WMoS4 [P-6m2] (+2.4% uniaxial strain along [11-20], other dimensions held) was studied in PBE+D3(BJ), where its E_strain equals 6.835 meV atom⁻¹ and its uniaxial normal stress (compression negative) equals 5.303 GPa.
Within MACE-MPA-0 (machine-learned potential), a two-dimensional (2D) nanosheet of AuAlSe2 (strained +3% along both in-plane axes) (remark: doubtful: it relaxed to a cell whose proportions differ from the given one's by over 8%) is found to have an E_strain of 11.03 meV atom⁻¹ and an average in-plane stress (tensile positive) of 1.222 N/m.
Within MACE-MPA-0 (machine-learned potential), CsCl-type ruthenium aluminide (under biaxial strain of +2.4% in the (001) plane) is found to have an E_strain of 18.61 meV atom⁻¹ and an average of the two in-plane principal stresses (tension taken as positive) of 8.731 GPa.
Within PET-OMat-S (machine-learned potential), PtCo3SnS2 [R-3m, No. 166] (uniaxial strain ∥ [0001]: -1.6%) is found to have an E_strain of 1.894 meV atom⁻¹ and a uniaxial normal stress (compression negative) of -2.509 GPa.
ZnSnO3 (zinc metastannate) [C2/m, No. 12] (under biaxial strain of -0.8% in the (100) plane) was studied in DFT-PBE, where its E_strain equals 0.958 meV atom⁻¹ and its average of the two in-plane principal stresses (tension taken as positive) equals -1.352 GPa.
zinc-blende AlP [F-43m] (+0.75% biaxial strain in the (001) plane) was studied in DFT-r2SCAN, where its E_strain equals 0.862 meV atom⁻¹ and its average of the two in-plane principal stresses (tension taken as positive) equals 1.013 GPa.
Within CHGNet 0.3.0 (machine-learned potential), InGaScAlO6 [R3, No. 146] (uniaxial strain ∥ [0001]: +0.5%) is found to have an E_strain of 0.133 meV atom⁻¹ and a uniaxial normal stress (compression negative) of 0.776 GPa.
Within DFT-PBE, ordered Ge0.5Si0.5O2 [Cmmm, No. 65] (shear strain of +4.5% between the [010] and [100] directions) is found to have an E_strain of 4.765 meV atom⁻¹ and a σ_shear of 3.853 GPa.
Within SCAN, marcasite-type ruthenium diantimonide [Pnnm, No. 58] (under biaxial strain of +2.4% in the (001) plane, other dimensions fixed) is found to have an E_strain of 25.61 meV atom⁻¹ and an average of the two in-plane principal stresses (tension taken as positive) of 7.642 GPa.
Within MACE-MPA-0+D3(BJ) (machine-learned potential), chalcopyrite copper gallium selenide (under biaxial strain of +1% in the (001) plane) is found to have an E_strain of 0.866 meV atom⁻¹ and an average of the two in-plane principal stresses (tension taken as positive) of 0.637 GPa.
Sc3AlN4 [P21/m] (-3.6% biaxial strain in the (001) plane, other dimensions held) was studied in DFT-PBEsol, where its E_strain equals 52.24 meV atom⁻¹ and its average of the two in-plane principal stresses (tension taken as positive) equals -23.56 GPa.
SiGe11 [P3m1, No. 156] (uniaxial ε_[11-20] = +1.5%, ε⊥ = 0) was studied in PET-OMat-S (machine-learned potential), where its E_strain equals 1.817 meV atom⁻¹ and its uniaxial normal stress (compression negative) equals 1.635 GPa.
Within Stillinger-Weber (force field), a two-dimensional (2D) nanosheet of ordered Mo0.25W0.75Se1.5Te0.5 (in-plane uniaxial ε = +2%, ⊥ shortest lattice translation, other dimensions kept constant) is found to have an E_strain of 4.559 meV atom⁻¹ and a σ2D (uniaxial, tensile positive) of 2.211 N/m.
ordered In0.5Ga0.5S [P-6m2, No. 187] (uniaxial strain ∥ [0001]: -3%) was studied in SevenNet-l3i5+D3(BJ) (machine-learned potential), where its E_strain equals 3.495 meV atom⁻¹ and its uniaxial normal stress (compression negative) equals -1.607 GPa.
ordered Al0.75In0.25P [P-43m, No. 215] (under biaxial strain of -0.5% in the (001) plane) was studied in GFN1-xTB (tight binding), where its E_strain equals 0.320 meV atom⁻¹ and its average of the two in-plane principal stresses (tension taken as positive) equals -0.458 GPa.
PbSnSSe [Pmm2, No. 25] (shear strain of +1.2% between the [100] and [010] directions) was studied in DFT-PBEsol (remark: doubtful), where its E_strain equals 0.124 meV atom⁻¹ and its σ_shear equals 0.137 GPa.